{"formula": "free-standing Hf0.5Zr0.5O2 slab (parent phase: polar orthorhombic Pca21, orientation: (001), cation layers: 6)", "case": "polar axis c, Hf and Zr in alternate planes, with 1 × (3 O replaced by 2 N) on each face per 26 Å² cell, faces named by its polarization as cut", "xc": "r2SCAN+rVV10", "remark": "not checked against measurements; the film left that phase as it relaxed, and what it became depends on the search; rough, as the bare film leaves this phase", "energy change from the bare film (per 3 O replaced by 2 N, taking up NH3 and giving off H2O, negative if favorable) [eV]": 5.695}
{"formula": "free-standing ZrO2 slab (parent phase: polar orthorhombic Pca21, orientation: (100), cation layers: 2)", "case": "c as the polar axis, 2 O removed from each side per 26 Å² cell, 2 F added for every O removed", "xc": "HSE06 on r2SCAN+rVV10 geometries", "remark": "not checked against measurements; rough, as the bare film leaves this phase", "energy change from the bare film (per O replaced by 2 F, taking up HF and giving off H2O, negative if favorable) [eV]": -1.855}
{"formula": "free-standing HfO2(111) (rhombohedral R3 parent phase, thickness of 5 cation layers)", "case": "indexed on a 5.1 × 5.1 × 5.1 Å cell, 1×2 cell, with 1 × (O²⁻ added on the positive face and O²⁻ taken off on the negative face) per 88 Å² cell, faces named by its polarization as cut", "xc": "PBEsol on r2SCAN+rVV10 geometries", "remark": "not checked against measurements; the film left that phase as it relaxed, and what it became depends on the search; rough, as the bare film leaves this phase", "energy change from the bare film (per pair of charges put on the faces, negative if favorable) [eV]": -1.006}